Calculated properties

According to LAK on r2SCAN geometries, an O atom (bonded to 2 Ga and 1 Zn; 2.91 Å from the defect) at an O vacancy (charge +2; the missing O was bonded to 1 In, 1 Ga and 2 Zn; nearest metals Zn at 1.9 Å, Ga at 2.4 Å, Zn at 2.5 Å, In at 2.6 Å and Ga at 3.4 Å) in amorphous InGaZnO4 (a-InGaZnO4) (remark: such values missed their lab check; a learned potential made the glass; includes a lasting rearrangement of the glass) has a nuclear quadrupole coupling constant C_Q of ¹⁷O of 5.31 MHz.
According to B3LYP-D4/C-PCM, the first transition state in the aqueous cleavage of the Si-H bond of Si(SiH3)3-H (a cluster model of silicon) by water (helped by ethylenediamine) (3 further explicit waters, etchant at 1 mol/L, associative path; at this point: Si-O forms) has a d(Si–H) for the bond to the leaving group of 1.487 angstrom, an absolute value of the imaginary frequency of 119 cm⁻¹, a length of the forming Si–O bond of 2.275 angstrom and an angle between the forming bond and the leaving-group bond of 78 deg.
At the ωB97M-V//r2SCAN+rVV10 level, (cyclopentadienyl)tris(dimethylamido)hafnium adsorbed on a full inhibitor layer of aniline (bound by aniline + OH* → C6H6N* + H2O; 4.2 per nm²) on a-HfO2 slab with 6.7 surface OH per nm² (in-plane cell area 1.19 nm²) (remark: not checked against measurements; one patch of a glass that a learned potential made) shows a molecular E_ads, negative for exothermic adsorption of -0.85 eV.
According to r2SCAN+rVV10, the 8-formula-unit anatase TiO2 supercell with 1 Si substituted for Ti ((101) film coherently strained by -2% in plane, Cm space group) (remark: not checked against measurements) has a strain energy relative to the unstrained cell of 23.6 meV per formula unit and an average in-plane stress (tensile positive) of -5.6 GPa.
At the transition-state theory on HSE06-D3(BJ)//r2SCAN+rVV10 level, the reaction O-GaMe2* → O-Ga(CH2)* + CH4 (hydrogen transfer between ligands; following O-H* + GaMe3 → O-GaMe2* + CH4; the grafted Ga is bonded to one O and one OH of the surface) on α-cristobalite SiO2(101) with 4.9 single silanols per nm² (1.63 nm² cell) (remark: not checked against measurements; a lower path may exist) shows a log10 of the rate constant in s⁻¹ at 100 °C of -35.4, a log10 of the rate constant in s⁻¹ at 200 °C of -25.1, a log10 of the rate constant in s⁻¹ at 300 °C of -18.4 and a log10 of the rate constant in s⁻¹ at 400 °C of -13.6.
According to r2SCAN+rVV10, a single Ru adatom on one layer of pseudomorphic Ag on Mo(110) (remark: the clean slab's structure differs between functionals; the added element's arrangement is assumed) has an energy change for site exchange with a surface atom of -2.901 eV.
At the LAK on r2SCAN geometries level, a Zn atom (bonded to 4 O at 1.93 to 2.00 Å) in amorphous In-Ga-Zn oxide (In:Ga:Zn = 4:2:3) (defect-free, quenched sample 6) (remark: such values missed their lab check; a learned potential made the glass) shows a nuclear quadrupole coupling constant C_Q of ⁶⁷Zn of 14.3 MHz.
According to HSE06//r2SCAN+rVV10, 1L MoS2, fluorine-for-sulfur substitution, 8.6 atoms/nm² (1.40 nm² slab cell) (remark: a rebuilt layer, which a real surface needn't reach) has a surface-modification-induced change in vacuum level relative to the electrostatic potential at the slab center of -0.26 eV.
According to PBE0-D3(BJ)//ωB97X-D3(BJ), e + CF2=CH → CF2C + H+ + 2e (dissociative ionization, gas phase) (parent molecule: 2,2-difluorovinyl radical) (remark: not checked against measurements) has a 0 K thermochemical limit for the reaction of 18.21 eV.
According to r²SCAN, Br6Rb2Sb (Fm-3m) (crystal structure from r2SCAN) (remark: without dispersion, so weakly bound layers or chains may lie too far apart) has an average Fermi velocity of 2.69 ×10⁵ m/s.
According to scalar-relativistic r2SCAN, an isolated neutral H–Ti atom pair (lowest state found, head-on (180° c.m. scattering), c.m. energies) (remark: not checked against measurements; r2SCAN's free Ti atom has a configuration that isn't the lowest in CCSD(T)) has a distance of closest approach at 1 eV of 1.157 angstrom, a distance of closest approach at 3 eV of 1.062 angstrom, a distance of closest approach at 10 eV of 0.871 angstrom, a distance of closest approach at 30 eV of 0.650 angstrom and a distance of closest approach at 100 eV of 0.4382 angstrom.
According to HISS, near-interfacial V_O in an amorphous HfO2/SiO2 bilayer, both layers amorphous (1.2 Å into the amorphous HfO2 from interface 1, total charge +2, reaction: H in the O vacancy + H on a nearby anion → the vacancy + H2) (remark: one path at one site in one model; an end point may not be fully relaxed; may include a change elsewhere in the stack; not checked against measurements) has an activation energy for the reverse reaction, Ea,r of 0.93 eV.